Simulation summary

1. ZnMo2O4 in P1: r2SCAN+U separation of the two highest valence bands in the VBM spin channel 0.02 eV